Simulation summary

According to rev-vdW-DF2, CH₂CHCHC(ads) on Al₃Ti(110) with Al termination (remark: this method missed its lab check) has a formation energy (against CH4(g) and H2(g)) of 4.29 eV.
At the LAK on r2SCAN geometries level, a Zn atom (neighbours O at 1.93, 1.97 and 2.01 Å; nearest metal Zn at 2.78 Å; 1.67 Å from the defect) with the most spin in its sphere at an O vacancy (charge +1; the missing O was bonded to 1 In and 2 Zn; nearest metals Zn at 1.7 Å, Zn at 1.9 Å, In at 2.1 Å, Zn at 3.4 Å and Zn at 3.5 Å) in a-In-Zn-O (cation ratio In:Zn = 1:1) (remark: not checked against measurements; a learned potential made the glass; the isotropic part lacks core polarization; this form is never the stable one in HSE06) shows an isotropic ⁶⁷Zn hyperfine coupling of 227 MHz, a principal ⁶⁷Zn hyperfine value (smallest in size) of 216 MHz, a principal ⁶⁷Zn hyperfine value (middle in size) of 218 MHz and a principal ⁶⁷Zn hyperfine value (largest in size) of 247 MHz.
According to r2SCAN+rVV10, the etch step (*O)3SiH + HF(g) → (*O)3SiF + H2(g) (HF replacing H) on hydroxylated α-cristobalite SiO₂(101) (4.9 OH/nm², single silanols) (computational cell spanning 1.63 nm² in the surface plane) has a highest occupied level of the slab (after the step, with any gaseous product gone, relative to vacuum) of -8.11 eV, a lowest unoccupied level of the slab (after the step, with any gaseous product gone, relative to vacuum) of -1.55 eV and a change in the cell's outward dipole (after the step, with any gaseous product gone, from the surface before the step) of -0.13 e Å.
According to RPBE//rev-vdW-DF2, the reaction RhCp(CO)* → Rh(Cp)* + CO* on Si-terminated MnP-type RhSi(011) (axes b < a < c) (remark: the top lies below the separated reactants or products) has an activation barrier from the adsorbed reactant of -0.01 eV.
According to r2SCAN+rVV10, orthorhombic Pca2_1 ZrO₂ with La and Ce on 12.5% and 6.25% of the cation sites and compensating V_O on 3.12% of the O sites (fully relaxed, single Zr₂₆La₄Ce₂O₆₂ SQS) (remark: the polar phase is strongly distorted) has a volume per cation site of 35.61 Å³ and a mean polar displacement of the anions from their fluorite sites of 0.176 Å.
At the DFT (PBEsol) level, rutile TiO2 with 5 Ge for Ti in 8 formula units (one quasi-random cell, stress-free, space group Immm, the ideal rutile cell's axes a ≤ b, single domain at 0 K and fixed strain) (remark: the same calculation in r2SCAN+rVV10 missed its lab check; undoped rutile TiO2 comes out much too soft) shows a mean static permittivity of 40.3, a static permittivity along a of 47.8, a static permittivity along b of 47.8 and a static permittivity along c of 25.4.
According to r2SCAN+rVV10, Ga/Mo co-substituted rutile TiO₂ (2 Ga and 1 Mo per 8 f.u., each replacing one Ti) (energetically preferred among the configurations studied, mechanically free, space group No. 44 (Imm2)) (remark: not checked against measurements) has a mean bond length of Ti of 1.937 Å, a shortest bond of Ti of 1.828 Å, an effective coordination number of Ti of 5.6, a largest displacement of Ti from its ideal site of 0.19 Å, a mean bond length of Mo of 1.881 Å and a shortest bond of Mo of 1.790 Å.
At the harmonic transition-state theory on r2SCAN+rVV10//rev-vdW-DF2 level, the reaction Pt(MeCp)(CH3)2* → Pt(CH3)2* + (MeCp)* on Si-terminated PtSi(011) (axes b < a < c) (remark: the same calculation in rev-vdW-DF2 missed its lab check on barriers; a pose with a barely broken bond is lower; the barrier may be far too high, as the path may not begin at the reactant's lowest pose) shows a log10 of the backward rate constant in s⁻¹ (300 °C, per site at unit coverages) of -0.7.
According to r2SCAN+rVV10, the reaction Hf(MeCp)2Me(OMe) → C14H19HfO* + H* (by C-H scission; Hf(MeCp)2Me(OMe) = methoxo(methyl)bis(methylcyclopentadienyl)hafnium) at a full inhibitor layer of trimethoxy(propyl)silane (bound by Si(nPr)(OMe)3 → SiC6H15O3* + ½ H2; 1.9 per nm²) on bare Ru(0001) (1.57 nm² cell) (remark: not checked against measurements; a product has no bond to the surface, and might desorb) has a reaction energy (from the separated reactants to the adsorbed products) of 0.42 eV.
According to rev-vdW-DF2 on r2SCAN+rVV10 geometries, single Cd atom on suspended h-BN monolayer with a tetravacancy centred on one N whose 6 edge atoms are each terminated by one H (remark: the same calculation in r2SCAN+rVV10 missed its lab check) has a binding energy (at its deepest site, against the free atom, positive if bound) of 0.17 eV, an energy relative to the free atom (at the transition state for passing through) of 2.07 eV, an energy relative to an adatom on the pristine sheet (at its deepest site) of -0.04 eV and an energy relative to an adatom on the pristine sheet (at the transition state for passing through) of 2.20 eV.
According to rev-vdW-DF2, CCHCHCHC adsorbed on C49 TiSi₂(021) with Si termination (a < c < b setting) has a shortest bond from adsorbate C to surface Si of 1.85 Å, a shortest bond from adsorbate C to surface Ti of 2.25 Å, a longest C-C bond length within the adsorbate of 1.49 Å and a longest C-H bond length within the adsorbate of 1.10 Å.
At the HSE06 on r2SCAN+rVV10 geometries level, orthorhombic Pca2_1 Hf₀.₅Zr₀.₅O₂ with La and Ga on 6.25% and 6.25% of the cation sites and compensating V_O on 3.12% of the O sites (unstressed, a single quasi-random Hf₁₄Zr₁₄La₂Ga₂O₆₂ supercell, uniform P reversal in which polar and spacer layers trade places) shows a computed band gap (at the transition state) of 5.17 eV.
At the ωB97M-V//ωB97X-D3(BJ) level, the gas-phase dissociative electron attachment e⁻ + SiH3(OMe) → SiH2(OMe) + H⁻ (remark: not checked against measurements) shows a thermochemical threshold energy at 0 K of 3.18 eV.
According to r2SCAN+rVV10, polar Pca2₁ orthorhombic ZrO₂ ((011)-oriented film, -3% biaxial strain) has a mean Born effective charge of Zr of 5.38 e and a mean Born effective charge of O of -2.69 e.
At the transition-state theory on optB88-vdW//r2SCAN+rVV10 level, bis(tert-butylimido)bis(dimethylamido)molybdenum adsorbed on a full inhibitor layer of 3-hexyne (bound by hexyne → C6H9* + ½ H2; 3.4 per nm²) on bare W(110) (1.48 nm² cell, gas at 10 Pa) (remark: not checked against measurements; its electronic state is in doubt; with estimated vibrations) shows a log10 of the equilibrium fractional coverage by the intact molecule, ignoring reactions (250 °C) of -6.3.
At the LC-ωPBE-D3(BJ)/SMD//B3LYP-D4 with no outer waters and a literature proton hydration energy level, the addition of H₂O to [MoOF₅]⁻ with loss of H⁺ to form [MoOF₅(OH)]²⁻ in aqueous media (remark: the same calculation in ωB97M-V/SMD missed its lab check; the method's mean absolute error on like measurements is 4.1 log units) shows a pKa at 25 °C of 16.5.